Calculated properties

r²SCAN gives Rh2In2Sn (P-3m1) a ρ(300 K) of 11.1 uOhm cm.
HSE06 predicts that CdAlSbS (I2$_1$2$_1$2$_1$) has a theoretical lowest direct bandgap of 1.37 eV, a density of 4.44 g/cm3 and an energy relative to the most stable decomposition products of 55 meV atom⁻¹.
r²SCAN predicts that a (112)-oriented β-mercuric chromate surface (spin polarization neglected) has an ionisation energy of 7.54 eV.
r²SCAN gives LaAgIn$_5$ (P4/mmm) a line resistivity at 8 nm linewidth and 300 K (square cross-section, r2SCAN) of 38.0 uOhm cm.